Calculated properties

gaseous InH2(NMe3), name: dihydrido(trimethylamine)indium
functional: PBE0-D3(BJ)//ωB97X-D3(BJ)
remark: not checked against measurements
vertical ionization potential: 6.35 eV
adiabatic ionization energy: 5.42 eV
vertical electron affinity: 0.26 eV
EA_adiab: 0.84 eV
vertical detachment energy of the anion: 1.21 eV

monoclinic ZrO2, diffusion of O-site N via O vacancies, path: the lowest for long-range travel along one line, charge -1
functional: DFT (PBEsol)
remark: a rival form or path lies close; not checked against measurements
lowest eigenvalue of the saddle-point elastic dipole tensor relative to the orientation-averaged ground state (positive for lattice expansion): -6.6 eV
ΔP_2 (ΔP_1 ≤ ΔP_2 ≤ ΔP_3), principal values of the saddle-point elastic dipole minus the orientation-averaged ground-state dipole, positive = expansive: -2.8 eV
maximum eigenvalue of the elastic dipole difference P_saddle − ⟨P_gs⟩, with ⟨ ⟩ the average over orientations (positive = expansive): 1.3 eV